Computed values

| compound | case | functional | remark | log10 of the reactive sticking probability at 300 °C, assuming no blocking by the layer |
|---|---|---|---|---|
| the reaction SiH4* → SiH3* + H* on Rh(111) precovered with 2.5 Me-amd per nm² | 1.57 nm² cell, Me-amd: N,N'-dimethylacetamidinate | harmonic transition-state theory on rev-vdW-DF2 | this method missed its lab check on clean surfaces' barriers; the path may rise further; only an estimate, as no saddle converged | -1.9 |
| reaction Ir(MeCp)(cod)* → Ir(cyclo[C(CH2)CHCHCHCH])(cod)* + H* on Ir(111) precovered with 3.7 NH per nm² | 1.61 nm² cell, cod: 1,5-cyclooctadiene | harmonic transition-state theory on RPBE//rev-vdW-DF2 | the layer has a lower arrangement that the search missed; the search may have missed a lower arrangement of the layer; any barrier to entering the layer is left out; may be too fast, as any rise to the separated fragments isn't counted | -22.3 |
| reaction Ru(Me-amd)2(CO)2* → Ru(Me-amd)(CO)2* + Me-amd* on Ru(0001) precovered with 3.8 NH per nm² | 1.59 nm² cell, Me-amd: N,N'-dimethylacetamidinate | harmonic transition-state theory on RPBE//rev-vdW-DF2 | the barrier may be far too high, as the path may not begin at the reactant's lowest pose; DFT didn't follow the whole path; may be too fast, as any rise to the separated fragments isn't counted | -17.1 |
| reaction MoHCp(CO)3* → MoCp(CO)3* + H* on Mo(110) precovered with 9.1 NH per nm² | lateral cell area: 1.75 nm² | harmonic transition-state theory on r2SCAN+rVV10//rev-vdW-DF2 | the same calculation in rev-vdW-DF2 missed its lab check on clean surfaces' barriers; the layer has a lower arrangement that the search missed; no saddle was found on the path; may be too fast, as any rise to the separated fragments isn't counted | 0.0 |
| the reaction MoO2Cl2* → MoOCl2* + O* on Si-terminated tetragonal MoSi2(112) precovered with 7.3 H per nm² | 1.24 nm² cell | harmonic transition-state theory on optB88-vdW//rev-vdW-DF2 | the same calculation in rev-vdW-DF2 missed its lab check on clean surfaces' barriers; the surface itself rearranges; the layer rearranges into a higher form than its reference, and a lower one may exist; may be too fast, as any rise to the separated fragments isn't counted | 0.0 |